First-principles data

According to r2SCAN, Pb$_2$GeTe$_3$ in Immm, orthorhombic has a formation energy of -0.3 eV per atom.